La3GdY4Bi4 (space group C2/m, No. 12)
functional: DFT-r2SCAN
net spin moment: 0.72 μB per atom

Li3RhO4 (space group Cmmm, No. 65), (010) in-plane biaxial strain of -1%
functional: r2SCAN+D3(BJ)
net spin moment: 0.00 μB per atom

MoTlOCl4 (space group C2, No. 5)
functional: r2SCANh
net spin moment: 0.14 μB per atom

Hf2FeCu (space group Fm-3m, No. 225)
functional: r2SCAN+rVV10
net spin moment: 0.09 μB per atom